First-principles data

SevenNet-0 (machine-learned potential) run on ordered In0.25Ga0.25Al0.5N (P3m1, trigonal), biaxial ε∥ = +2%, (11-20) plane finished: strain-induced change in total energy = 9.947 meV/atom, average of the two in-plane principal stresses (tension taken as positive) = 6.466 GPa
PET-OMat-S (machine-learned potential) run on CoAuCuIn (F-43m, cubic), biaxial ε∥ = -1.2%, (110) plane finished: strain-induced change in total energy = 3.124 meV/atom, average of the two in-plane principal stresses (tension taken as positive) = -2.807 GPa